DFT results

## tetragonal As2 Np1 Y1 (P4/mmm)
DFT (r2SCAN) results
heat of formation: -1.63 eV per atom

## C9H13EuN4O9 (P-1)
r2SCAN+rVV10 results
heat of formation: -0.77 eV per atom